HSE06+D3 predicts that As4 Si1 Sn1 Zn2 in I-42m has a net spin moment of 0.00 μ_B/atom. DFT-r2SCAN predicts that Ca1 Ga2 Pd2 in I4/mmm has an atomic volume of 18.7 A^3/atom. DFT-HSE06 predicts that Mg2 S1 Se1 in Pnma has a computed min. direct gap of 3.65 eV. DFT-r2SCAN predicts that Ag6 Sb3 Sn6 Te16 W1 in R-3m has a ΔHf of -0.10 eV/atom. DFT-r2SCAN predicts that the (0001) surface of Au6 C8 Nb3 V9 in P31m (remark: on the second side of (0001), next to Au) has a dissociative adsorption barrier of gas-phase H2O (r2SCAN) of 1.35 eV, a DFT-r2SCAN reaction barrier for H2O dissociation from the adsorbed molecular precursor of 1.61 eV, an ETS for H2O dissociation in r2SCAN of 1.35 eV and a r2SCAN energy of H2O fragments coadsorbed on neighboring sites of 1.31 eV. DFT-r2SCAN gives Sc3Ta2Pb2B8 in Immm a ΔHf of -0.74 eV/atom. r2SCAN+rVV10 gives Ag2 F30 Hg4 Ni3 in P-3 a ρ of 5.97 g/cm^3, a signed distance to the hull of all other phases (positive above) of 9 meV/atom and a cohesive energy per atom of 2.74 eV/atom. DFT-r2SCAN predicts that P3 Pd4 Zr3 in Pnma has a ΔHf of -1.11 eV/atom. DFT-r2SCAN gives the (001) surface of ZnGa4SnSi3O15 in P21/m an ionization potential (IP) of 8.02 eV. DFT-r2SCAN gives Ta3Ir4Ga in C2/m a ΔHf of -0.59 eV/atom. DFT-r2SCAN predicts that the (1 0 0) surface of Ca2 O6 Pb1 Zr1 in P21/c has an ionization potential (IP) of 6.24 eV. DFT-r2SCAN gives Ba2 C4 La1 N8 Na1 in P422 an atomic volume of 14.8 A^3/atom.